CoTi [Pm-3m], biaxially strained by +1% in the (110) plane by PBEsol+DMFT => largest long-lived d-shell local moment in the paramagnetic state 0.432 Bohr magnetons, largest instantaneous d-shell magnetic moment 1.625 Bohr magnetons, mass enhancement factor 1.610
Pt$_{3}$Co$_{2}$Rh$_{2}$Ir [Fmmm] by PBEsol+DMFT => largest long-lived d-shell local moment in the paramagnetic state 1.184 Bohr magnetons, largest instantaneous d-shell magnetic moment 1.780 Bohr magnetons, mass enhancement factor 1.990
NiCo$_{3}$Fe$_{4}$ [I4/mmm], at the lattice parameters of Fe$_{4}$Ir$_{3}$Ni by PBEsol+DMFT => largest long-lived d-shell local moment in the paramagnetic state 2.246 Bohr magnetons, largest instantaneous d-shell magnetic moment 2.609 Bohr magnetons
CuZn2P2O8 [P-1], -2.4% biaxial strain in the (100) plane by PBEsol+DMFT => largest long-lived d-shell local moment in the paramagnetic state 0.874 Bohr magnetons, largest instantaneous d-shell magnetic moment 0.943 Bohr magnetons
Fe$_{4}$Sr$_{2}$GeP$_{3}$ [Amm2] by PBEsol+DMFT => largest long-lived d-shell local moment in the paramagnetic state 0.234 Bohr magnetons, largest instantaneous d-shell magnetic moment 1.707 Bohr magnetons, mass enhancement factor 1.373
Fe$_{2}$MnScC [P4/mmm] by PBEsol+DMFT => largest long-lived d-shell local moment in the paramagnetic state 1.410 Bohr magnetons, largest instantaneous d-shell magnetic moment 2.286 Bohr magnetons, mass enhancement factor 2.647
W$_{2}$CrTa$_{3}$C$_{3}$ [P3m1] by PBEsol+DMFT => largest long-lived d-shell local moment in the paramagnetic state 0.267 Bohr magnetons, largest instantaneous d-shell magnetic moment 1.958 Bohr magnetons, mass enhancement factor 1.109
NbK$_{3}$Se$_{2}$Te$_{2}$ [Fmm2] by PBEsol+DMFT => largest long-lived d-shell local moment in the paramagnetic state 0.011 Bohr magnetons, largest instantaneous d-shell magnetic moment 1.681 Bohr magnetons
W2Nb2C3 [C2/m], on the lattice of Ta2Nb2C3 by PBEsol+DMFT => largest long-lived d-shell local moment in the paramagnetic state 0.039 Bohr magnetons, largest instantaneous d-shell magnetic moment 1.681 Bohr magnetons, mass enhancement factor 1.036
CuAg$_{2}$OsO$_{4}$ [P2/m] by PBEsol+DMFT => largest long-lived d-shell local moment in the paramagnetic state 0.484 Bohr magnetons, largest instantaneous d-shell magnetic moment 0.909 Bohr magnetons, mass enhancement factor 1.812
Ni$_{4}$Pt$_{4}$RuFe [P4mm] by PBEsol+DMFT => largest long-lived d-shell local moment in the paramagnetic state 2.533 Bohr magnetons, largest instantaneous d-shell magnetic moment 2.756 Bohr magnetons
rutile MoO2 [P42/mnm], +0.75% biaxial strain in the (110) plane by PBEsol+DMFT => largest long-lived d-shell local moment in the paramagnetic state 2.000 Bohr magnetons, largest instantaneous d-shell magnetic moment 2.390 Bohr magnetons
NiPd$_{2}$RhFe$_{4}$ [P4/mmm] by PBEsol+DMFT => largest long-lived d-shell local moment in the paramagnetic state 2.468 Bohr magnetons, largest instantaneous d-shell magnetic moment 2.734 Bohr magnetons
CrMn$_{3}$Y$_{2}$Si$_{4}$ [P-4m2] by PBEsol+DMFT => largest long-lived d-shell local moment in the paramagnetic state 1.914 Bohr magnetons, largest instantaneous d-shell magnetic moment 2.584 Bohr magnetons
Cu$_{2}$NiCo$_{3}$ [P4mm], biaxially strained by -0.5% in the (001) plane by PBEsol+DMFT => largest long-lived d-shell local moment in the paramagnetic state 1.028 Bohr magnetons, largest instantaneous d-shell magnetic moment 1.645 Bohr magnetons, mass enhancement factor 2.402
Zr2CoAu3 [P4mm], on the lattice of Zr2PdAu3 by PBEsol+DMFT => largest long-lived d-shell local moment in the paramagnetic state 0.709 Bohr magnetons, largest instantaneous d-shell magnetic moment 1.529 Bohr magnetons, mass enhancement factor 2.179